Computed values

[r2SCAN] K3OCl (space group Cmcm): volume = 26 Å³ per atom
[PBE] Hf3Fe4Si4 (space group Immm): volume = 14 Å³ per atom